{"compound": "rock-salt magnesium oxide", "system": "complex of an O monovacancy and a substitutional Al impurity at the Mg site, charge +1, atom: Mg with 5 O at 2.08 to 2.12 Å, 2.1 Å from the defect", "method": "PBEsol ΔSCF on r2SCAN geometries", "remark": "such values missed their lab check, which had only other elements; the frozen core may make Mg's shifts 10 to 20% too large", "Mg 2p XPS chemical shift relative to the defect-free host [eV]": 0.12}